Simulation summary

| crystal | space group | system | method | result |
|---|---|---|---|---|
| SnZr4MgC2 | P-6m2 | - | DFT (r2SCAN) | computed band gap with spin-orbit coupling 0.00 eV |
| pyrochlore Ru2Ho2O7 | - | - | DFT (r2SCAN) | bulk modulus 215 GPa |
| TlAg2RuCl8 | P2/m | 99Ru Mössbauer spectrum | r2SCAN+rVV10 | isomer shift against Ru metal (Ru) -0.61 mm/s; quadrupole coupling (Ru) -1.19 mm/s; field gradient Vzz (Ru) -15.3 ×10²¹ V/m²; field gradient's asymmetry (Ru) 0.72 |
| Al2MgCa2Si3O12 | P1 | - | DFT (r2SCAN) | elastic constant (C45) -0.8 GPa; elastic constant (C46) 1.0 GPa; elastic constant (C56) -7.6 GPa |